Calculated properties

## trigonal lithium niobate, Gd_Nb
DFT-r2SCAN results
Bader charge of the Gd atom (defect charge +4): 2.25 e
Bader charge of the Gd atom (defect charge +2): 2.21 e
Bader charge of the Gd atom (defect charge -2): 2.19 e